Calculated properties

1. margarosanite (PbCa$_{2}$Si$_{3}$O$_{9}$): HSE06 hybrid DFT calculated energy gap 5.78 eV
2. CdCa$_{3}$Br$_{6}$Cl$_{2}$ in C2/m: HSE06 hybrid DFT calculated energy gap 4.50 eV
3. Y4RhBr5 in C2/m: HSE06 hybrid DFT calculated energy gap 0.00 eV
4. Ca$_{7}$KSi$_{3}$O$_{12}$F$_{3}$ in P31c: HSE06 hybrid DFT calculated energy gap 6.58 eV
5. Na3Ca2UO6 in C2/m: HSE06 hybrid DFT calculated energy gap 4.04 eV
6. ordered Ga$_{0.5}$Al$_{0.5}$PS$_{4}$ in P222: HSE06 hybrid DFT calculated energy gap 3.71 eV
7. TaNi2Te2 in Pnma: r2SCAN+rVV10 calculated energy gap 0.00 eV
8. Au$_{2}$GeV$_{2}$Se$_{4}$ in P2$_{1}$/c: HSE06 hybrid DFT calculated energy gap 0.00 eV
9. MgB2C2 in Cmce: GW (G0W0 from r2SCAN) calculated energy gap 2.02 eV
10. AlRhRuZr in F$\bar{4}$3m: HSE06 hybrid DFT calculated energy gap 0.23 eV
11. FeCeGeH$_{2}$ in P6$_{3}$/mmc: HSE06 hybrid DFT calculated energy gap 0.00 eV
12. CdAg$_{2}$TlCl$_{8}$ in P2/m: HSE06 hybrid DFT calculated energy gap 0.60 eV